Formula  Space group  Method  Remark  Enthalpy of formation [eV atom⁻¹]  observed
CoNi2InSb  P-6m2  SCAN+rVV10  doubtful: it includes the strain energy of another functional's geometry  -0.01  -
NiPtSi<sub>2</sub>  P2<sub>1</sub>/m, monoclinic  LAK  doubtful: it includes the strain energy of another functional's geometry  -0.47  -
Zn<sub>2</sub>Cd<sub>3</sub>SeTe<sub>4</sub>  R3m, rhombohedral  GGA-PBEsol  -  -0.41  -
MoVO<sub>5</sub>  P4/n, tetragonal  r2SCAN meta-GGA  doubtful: it includes the strain energy of another functional's geometry  -2.34  -
KMnO₄  Pnma  HSE06 hybrid DFT  -  -1.07  formation enthalpy -837.2 kJ/mol (298.15 K)
B<sub>6</sub>P  R-3m, rhombohedral  MACE-MPA-0 (machine-learned potential)  -  -0.19  formation enthalpy -129.7 kJ/mol (298 K, from white phosphorus; uncertainty up to 25 kcal/mol; assumed Debye temperature used, vapour equilibrium)
InAl<sub>3</sub>Mg<sub>2</sub>Te<sub>8</sub>  Pm, monoclinic  WC  doubtful: it includes the strain energy of another functional's geometry  -0.47  -
CoGa2  Cmcm  PET-OMat-S (machine-learned potential)  -  -0.22  -